{"compound": "HfSi2CGe2", "space_group": "P3m1", "method": "r2SCAN", "remark": "doubtful: it includes the strain energy of another functional's geometry", "ΔEf [eV atom⁻¹]": 0.23}
{"compound": "HfZrN", "space_group": "Cmmm, No. 65", "system": "(100) plane strained biaxially by -2.4%", "method": "PBE", "lattice constant a [Å]": 7.654, "b lattice parameter [Å]": 7.500, "c-axis length [Å]": 3.201, "density ρ [g/cm3]": 10.26, "mean NN distance [Å]": 2.225, "shortest Zr–X distance (X in the first shell) [Å]": 2.214}
{"compound": "WMo3S5Se3", "space_group": "Cm, No. 8", "method": "r2SCAN+D3(BJ)-ATM", "calculated minimum direct band gap [eV]": 1.531}
{"compound": "PdSe2O5", "space_group": "C2/c", "system": "+4.5% shear strain between [001] and [010]", "method": "rev-vdW-DF2", "energy relative to the unstrained structure [meV per atom]": 2.259, "shear stress τ [GPa]": 1.110}